When ordered Mg0.75Zn0.25O in No. 123 is calculated with DFT-PBEsol, the volume is 9.5 Å³ per atom. When CuAu in Pm-3m is calculated with PBE+D3(BJ)+SOC, the density of states within about 0.2 eV of the Fermi level is 0.295 states/eV per atom and the mean Fermi velocity is 11.74 10⁵ m/s.